Computed values

When Fe1 Ga5 Hf1 (P4/mmm, No. 123) is calculated with DFT (PBEsol), the atomic volume is 16 Å³/atom.